Ba3B19O7 (Pmn21) by r2SCAN → D_calc 4.17 g/cc, energy above the convex hull of competing phases 44 meV per atom, crystal binding energy relative to isolated atoms 6.33 eV per atom
Sn3FeCa (Pm-3n, No. 223) by r2SCAN → D_calc 6.49 g/cc, energy above the convex hull of competing phases 145 meV per atom, crystal binding energy relative to isolated atoms 3.49 eV per atom, density of states at the Fermi energy 0.43 per eV per atom